## Cd2Ti6C in No. 225
BEEF-vdW results
remark: doubtful: it includes the strain energy of another functional's geometry
energy of formation: -0.2 eV per atom

## SiGe4 in No. 166, at 4.5 GPa
HSE results
volume: 21 Å³ per atom

## Co4Sc5Ge in No. 123
GGA-PBEsol results
net moment: 0.1 μB per atom

## BiNbTi2Zr4 in No. 38
GGA-PBEsol results
volume: 20 Å³ per atom

## PdOsSc2 in No. 123, on the lattice of Sc2OsNi
DFT-LDA results
density of states within about 0.2 eV of the Fermi level: 0.277 states/eV per atom

## IrSe2 (iridium(IV) selenide) in No. 136
TM results
density of states within about 0.2 eV of the Fermi level: 1.145 states/eV per atom

## HfSn2S6, sheet, +2.4% biaxial strain in its plane
HSE06@PBE results
theoretical band gap: 1.9 eV

## Zn6S2Se3Te in No. 6
DFT-LDA results
hole mass (harmonic mean over directions): 0.255 m_e

## InCu2BaSe3S in No. 8, -4.5% uniaxial strain along [010]
TASK results
density of states within about 0.2 eV of the Fermi level: 0.424 states/eV per atom

## Al3Ga2P5 in No. 8, +0.75% uniaxial strain along [100]
GFN1-xTB (tight binding) results
energy relative to the unstrained cell: 0.441 meV/atom
uniaxial stress, positive in tension: 0.866 GPa

## MnV2Ti in No. 225
GGA-PBEsol results
volume: 13 Å³ per atom

## SrCa2Te3 in P-3m1
HSE results
theoretical smallest direct gap: 3.375 eV
median energy of the optical transitions: 5.846 eV